Calculated properties

* Ti2InCN2 in Cm, -1% uniaxial strain along [100]: GGA-PBE longest C–neighbour distance in the first coordination sphere 2.310 Å, mean strain normal to the load axis 0.351 %
* Si5C3Ge2 in Imm2, at 6 GPa: DFT-LDA longest C–neighbour distance in the first coordination sphere 1.954 Å, volume change -4.224 %
* ordered Ge0.5Si1.5C3 in Cm, under biaxial strain of +1.2% in the (010) plane: r²SCAN longest C–neighbour distance in the first coordination sphere 1.661 Å, strain along the (010) plane normal -1.349 %
* C3Ta2W in C2/m, under biaxial strain of +1% in the (001) plane: GGA-PBEsol longest C–neighbour distance in the first coordination sphere 2.242 Å, strain along the (001) plane normal -0.766 %
* CSe6Sn2 in C222, 3 GPa: GGA-PBE longest C–neighbour distance in the first coordination sphere 1.981 Å, volume change -10.59 %
* ordered Hf0.5Ti0.5C in C2/m, under biaxial strain of +3.6% in the (100) plane: r²SCAN longest C–neighbour distance in the first coordination sphere 2.366 Å, strain along the (100) plane normal -1.869 %
* ordered Ge0.5Si4.5C2 in Cm, under biaxial strain of +0.5% in the (100) plane: r²SCAN longest C–neighbour distance in the first coordination sphere 2.061 Å, strain along the (100) plane normal -0.204 %
* ordered Si1.5Ge0.5C in Imm2, uniaxial strain ε = +0.8% along [100]: GGA-PBEsol longest C–neighbour distance in the first coordination sphere 1.936 Å, mean strain normal to the load axis -0.173 %
* CGeSi2 in Cm, under biaxial strain of -1.2% in the (010) plane: GGA-PBE longest C–neighbour distance in the first coordination sphere 2.016 Å, strain along the (010) plane normal 0.805 %
* CNZr2 in C2/m, uniaxial strain ε = -0.8% along [010]: DFT-LDA longest C–neighbour distance in the first coordination sphere 2.330 Å, mean strain normal to the load axis 0.184 %
* CO4Sn in Cc, under biaxial strain of +2% in the (001) plane: GGA-PBEsol longest C–neighbour distance in the first coordination sphere 1.445 Å, strain along the (001) plane normal -0.891 %
* C4NbTa2Ti in P2/m, uniaxial strain ε = -1.6% along [010]: GGA-PBE longest C–neighbour distance in the first coordination sphere 2.242 Å, mean strain normal to the load axis 0.359 %
* C6Hf2Ta3W in C2, uniaxial strain ε = -2% along [100]: GGA-PBE longest C–neighbour distance in the first coordination sphere 2.284 Å, mean strain normal to the load axis 0.503 %
* ordered Sn0.5Si1.5GeC in Pmm2: GGA-PBEsol longest C–neighbour distance in the first coordination sphere 2.031 Å
* C3Si2Ta in Imm2: rev-vdW-DF2 longest C–neighbour distance in the first coordination sphere 1.811 Å
* CN2Nb2Ta in Imm2, under biaxial strain of -1.5% in the (001) plane: r²SCAN longest C–neighbour distance in the first coordination sphere 2.163 Å, strain along the (001) plane normal 1.421 %
* C6Si5Sn in Pm, under biaxial strain of +1.5% in the (001) plane: GGA-PBEsol longest C–neighbour distance in the first coordination sphere 2.140 Å
* Si6C5Ge in Cm, +0.8% uniaxial strain along [001]: GGA-PBEsol longest C–neighbour distance in the first coordination sphere 2.016 Å, mean strain normal to the load axis -0.221 %
* C3HfMoTa in C2/c, uniaxial strain ε = +2% along [010]: GGA-PBE longest C–neighbour distance in the first coordination sphere 2.306 Å, mean strain normal to the load axis -0.500 %
* AgAlB4C4 in P2/m, +0.5% uniaxial strain along [001]: GGA-PBE longest C–neighbour distance in the first coordination sphere 1.639 Å, mean strain normal to the load axis -0.115 %
* Zr6CN5 in C2/m, +1% biaxial strain in the (010) plane: GGA-PBE longest C–neighbour distance in the first coordination sphere 2.313 Å, strain along the (010) plane normal -0.385 %
* cementite (triiron carbide), uniaxial strain ε = -1% along [001]: GGA-PBE longest C–neighbour distance in the first coordination sphere 2.008 Å, mean strain normal to the load axis 0.313 %
* PbSi3CGe3 in Pmm2, +2% biaxial strain in the (100) plane: GGA-PBEsol longest C–neighbour distance in the first coordination sphere 2.039 Å, strain along the (100) plane normal -1.185 %
* C7GeSi8 in Pm, under biaxial strain of +1% in the (100) plane: GGA-PBEsol longest C–neighbour distance in the first coordination sphere 2.036 Å, strain along the (100) plane normal -0.601 %